Simulation summary

crystal; space group; system; method; remark; result
diamond (C); -; substitutional beryllium impurity (Be_C), charge 0, spin 1, about Cs symmetry, nucleus: C with 4 C at 1.50 to 1.55 Å, 1.5 Å from the atom with the most spin, mean of 2 alike, the lower in isotropic coupling's size of 2 such; r²SCAN on HSE06 geometries; -; ∫(ρ↑ − ρ↓) dV over the atom's Voronoi cell 0.014 electrons
gaseous CrOCl4; -; name: tetrachlorooxochromium; binary-encounter-Bethe (BEB) theory on G0W0 levels//ωB97X-D3(BJ); "not checked against measurements; spin-contaminated"; "peak total electron-impact ionisation cross-section 18.0 Å²; electron energy E_max at peak ionization cross section 76 eV"
the gas-phase ligand exchange Hf(N(CH3)2)3Cp + AlCl3 → Hf(N(CH3)2)2CpCl + Al(N(CH3)2)Cl2; -; -; ωB97X-D3(BJ); -; "S(products) − S(reactants) at 298 K and 1 bar 3.3 J/(mol K); ΣZPE(products) − ΣZPE(reactants) 4.7 kJ/mol"
amorphous Ga-Zn oxide (Ga:Zn = 1:5); -; "Zn atom (bonded to 4 O; 4.00 Å from the defect) at interstitial H (charge -1; as a hydroxyl; nearest metals Zn at 2.2 Å, Zn at 2.3 Å, Zn at 2.3 Å, Zn at 2.4 Å and Zn at 2.5 Å)"; r2SCAN; "such values missed their lab check; a learned potential made the glass; it may ionize in a larger cell; metals trap two of the electrons, and in HSE06 such forms are almost never as stable as charge +1"; "⁶⁷Zn NMR quadrupolar coupling parameter C_Q -24.2 MHz; EFG asymmetry parameter η 0.84"
thermal ALD of CuAl on Al/Cu-terminated η2-CuAl(001) (axes b < c < a) from [Cu(Me-amd)]2, then Al(CH3CH(CH2)CH3)3; -; doses: 10 Pa for 2 s then 100 Pa for 10 s, with 5 s purges, Me-amd: N,N'-dimethylacetamidinate; a mean-field microkinetic model on optB88-vdW//rev-vdW-DF2 (worse than guessing on published processes); "this model missed its lab check; growth from the precursor alone may be false; the precursor already loosens a ligand as it lands; the model has no sink for the precursor's carbon, so any that stays limits growth; no growth of CuAl, with solid AlN favoured; that may be false, as this functional puts deposition too far uphill; the co-reactant alone keeps depositing its own metal"; "net areal density of Al atoms added per cycle at 100 °C 0.00 atoms/nm²; net areal density of Cu atoms added per cycle at 100 °C 0.00 atoms/nm²"
ferroelectric orthorhombic HfO₂; -; titanium replacing hafnium (Ti_Hf), charge +2, spin 1, about C1 symmetry, nucleus: O with 1 Ti at 1.91 Å and 2 Hf at 2.23 to 2.54 Å, 2.78 Å from the atom with the most spin; HSE06; "a lower, rearranged state exists; the electron may be partly the host's own"; p-projected spin magnetization within the atom's PAW sphere 0.411 electrons
a-In-Ga-O (cation ratio In:Ga = 1:1); -; "O atom (bonded to 3 In and 1 Ga; 2.33 Å from the defect) at an O vacancy holding one H (charge -1; as H on metal; the missing O was bonded to 3 In and 1 Ga; nearest metals Ga at 1.7 Å, In at 2.0 Å, In at 2.4 Å, In at 2.7 Å and In at 2.9 Å)"; HSE06 on r²SCAN geometries; "such values missed their lab check; a learned potential made the glass; the structure isn't a minimum in HSE06; it may ionize in a larger cell; metals trap two of the electrons, and in HSE06 such forms are almost never as stable as charge +1"; nuclear quadrupole coupling constant C_Q of ¹⁷O -1.70 MHz
substrate-free film of 2 cation layers cut parallel to (0001) from a wurtzite-type AlN crystal (P63mc); -; 2×2 cell, with 3 × (F⁻ added on the positive face and H⁺ added on the negative face) per 33 Å² cell; r²SCAN+rVV10; "not checked against measurements; sensitive to the arrangement of H; the k-mesh can miss a band edge"; "ionization energy I at the face with positive polarization charge 7.06 eV; EA of the positively polarized surface 3.75 eV; electron affinity E_vac − E_C on the side with negative bound polarization charge 0.67 eV"
tetragonal Nb₄N₃; I4/mmm, No. 139; iron replacing nitrogen (Fe_N), the lowest of the inequivalent sites; r2SCAN; not checked against measurements; E_sol(Fe) vs. bulk Fe and N₂ 6.04 eV
alpha-quartz SiO₂; P3₂21, No. 154; oxygen-sulfur pair (Oᵢ–S_O), charge +1, spin 1/2, about C1 symmetry, nucleus: Si with 4 O at 1.58 to 1.69 Å, 2.82 Å from the atom with the most spin; DD-PBE0 on HSE06 geometries; -; ∫(ρ↑ − ρ↓) dV over the atom's Voronoi cell 0.001 electrons
(0001)-oriented wurtzite Al₀.₆₇Sc₀.₃₃N between shorted (110)-oriented molybdenum electrodes; -; 8 cation planes thick, ordered alloy with zigzag chains of the rarer cation, bcc Mo strained to fit the film, abrupt single-domain model, polarized from bottom to top, with one N vacancy in the layer of cation plane 4 from the bottom, one per 83 Å², neutral cell, planes counted from the interface that the polarization points away from; r²SCAN+rVV10; not checked against measurements; "out-of-plane polar cation–anion displacement in cation layer 1 0.50 Å; out-of-plane polar cation–anion displacement in cation layer 2 0.47 Å; out-of-plane polar cation–anion displacement in cation layer 3 0.46 Å; out-of-plane polar cation–anion displacement in cation layer 4 0.51 Å; out-of-plane polar cation–anion displacement in cation layer 5 0.54 Å; out-of-plane polar cation–anion displacement in cation layer 6 0.54 Å"
amorphous In-Ga-Zn oxide (In:Ga:Zn = 3:2:1); -; "Ga atom (bonded to 4 O; 3.55 Å from the defect) at an O vacancy (charge 0; the missing O was bonded to 1 In, 2 Ga and 1 Zn; nearest metals In at 1.6 Å, Ga at 1.6 Å, Ga at 2.7 Å, Zn at 3.1 Å and Ga at 3.2 Å)"; r2SCAN; "such values missed their lab check; a learned potential made the glass; the structure isn't a minimum in HSE06"; "C_Q(⁷¹Ga) 8.4 MHz; EFG asymmetry parameter η 0.59"
third transition state in the aqueous cleavage of the Si-O bond of Si(OH)3-OH by water (helped by NH3); -; "3 further explicit waters, etchant at 1 mol/L, associative path; at this point: H transfer"; ωB97M-V/SMD//B3LYP-D4; -; "WBI of the Si–O bond to the leaving group 0.46; IAO partial charge of the central Si 1.87 e; IAO-derived partial atomic charge on the O being displaced -0.79 e"
clean wurtzite ZnO(101̄0); -; ordered monolayer of the carboxylic acid C13H26O2 (R-COOH → RCOO* + H*, R = dodecyl, H* on a surface anion), 4.47 molecules per nm², 3 per cell; r²SCAN+rVV10 on rev-vdW-DF2 geometries; not checked against measurements; reaction energy per molecule relative to the uncoated surface and gas-phase molecules (negative = favorable) -3.06 eV
amorphous In-Ga-Zn-O (In:Ga:Zn = 1:3:6); -; "O atom (bonded to 1 Ga and 3 Zn; 3.63 Å from the defect) at an O vacancy (charge 0; the missing O was bonded to 1 Ga and 3 Zn; nearest metals Zn at 1.5 Å, Ga at 2.2 Å, Zn at 2.4 Å, Zn at 2.6 Å and Ga at 3.1 Å)"; r2SCAN; "not checked against measurements; a learned potential made the glass; it may ionize in a larger cell; with the core hole its sign may differ"; "O 1s binding energy shift in the initial-state approximation, relative to the O mean in the pristine film 0.28 eV; O 1s binding energy shift without final-state effects, relative to the same atom in the absence of the defect -0.11 eV"
perovskite cell of 8 BaTiO₃ units with co-substitution of 2 Ba by Sr and 2 Ti by Hf; -; one quasi-random cell, stress-free; PBEsol; not checked against measurements; ΔE_f w.r.t. 0.75 BaTiO₃ + 0.25 SrHfO₃ (both perovskite) 17.8 meV per formula unit
tetragonal P42/nmc Hf₀.₅Zr₀.₅O₂ with Ta substituting 12.5% of the cation sites and N substituting 6.25% of the anion sites; -; stress-free, one quasi-random Hf14Zr14Ta4O60N4 cell; r²SCAN+rVV10; this method missed its lab check; relative energy (polar Pca2_1 phase = 0) 54.6 meV per formula unit
(111) surface of iridium with 25% of its fcc hollows occupied by oxygen in a 2×2 superstructure; -; "C atom (bonded to H, 2 C and Ir; C-C 1.43 to 1.51 Å, C-Ir 2.18 Å; one of 4 alike) of intact adsorbed (1,3-cyclohexadiene)(methylcyclopentadienyl)iridium, coverage 0.98 per nm²"; r²SCAN+rVV10; "partly dissociated, with a bond stretched by over 18%; a bond of the surface opens"; "C–H bond length 1.09 Å; height above the topmost non-hydrogen atom of the adsorbate-free surface 2.3 Å"
BiSbTe3; P2/m; Pt on Bi's site, an ordered alloy; HSE06; "a further charge may be stable; this method missed its lab check"; "highest thermodynamically stable charge state 1 e; minimum stable charge q_min -1 e"
gaseous BeCl2 in the saturated vapor over solid BeCl2; -; framework structure, space group I41/acd, 16 formula units per primitive cell; PBE0-D4//rev-vdW-DF2; "the same calculation in rev-vdW-DF2 missed its lab check on differences between like compounds; melting and decomposition are ignored"; amount fraction at the temperature at which the equilibrium vapour pressure is 1 Torr 0.61
the gas-phase protolysis SiBr4 + H2O2 → SiBr3OOH + HBr; -; -; PBE0-D3(BJ)//ωB97X-D3(BJ); -; ΔH_r(T = 298 K) -2.6 kJ/mol
amorphous In-Ga-Zn-O (In:Ga:Zn = 1:1:2); -; "Ga atom (bonded to 4 O; 3.96 Å from the defect) at an O vacancy (charge +2; the missing O was bonded to 4 Zn; nearest metals Zn at 2.2 Å, Zn at 2.5 Å, Zn at 2.6 Å, Ga at 3.3 Å and Ga at 3.6 Å)"; LAK on r²SCAN geometries; "such values missed their lab check; a learned potential made the glass"; C_Q(⁷¹Ga) 16.5 MHz
transfer of one hydrogen atom from HCOOH* to the surface, leaving COOH*, on Rh(211) initially covered with 1.7 Cp rings/nm²; -; 1.78 nm² cell; rev-vdW-DF2; "this method missed its lab check on clean surfaces' barriers; the barrier may be too high, as the path starts above the reactants' lowest state; the layer rearranges into a higher form than its reference, and a lower one may exist; the search may have missed a lower arrangement of the layer; the saddle is mainly another motion than the bond's breaking; the clean surface's cell may differ in width"; difference in gas-referenced transition-state energy between the covered and clean surfaces (covered − clean) 0.29 eV
H₂O on Al/Co-terminated CoAl(110) with 13.2 preadsorbed O atoms/nm²; -; 0.91 nm² cell; optB88-vdW//rev-vdW-DF2; "the same calculation in rev-vdW-DF2 missed its lab check on clean surfaces; the surface itself rearranges; the layer rearranges into a higher form than its reference, and a lower one may exist; may include a further rebuilding of the surface"; "adsorption energy, with more negative values meaning stronger binding -1.54 eV; change in adsorbate binding energy from the clean surface (positive = weakened, negative = strengthened) -1.07 eV"